DFT results

wurtzite AlN in P63mc, Co on Al's site, charge +2 | DFT (r2SCAN) | distance from Co to N (the 3 nearest N): 1.81 Å | stretching force constant between Co and N (the 3 nearest N): 11.3 eV/Å² | distance from Co to N (the 4th nearest N): 1.82 Å | stretching force constant between Co and N (the 4th nearest N): 10.6 eV/Å²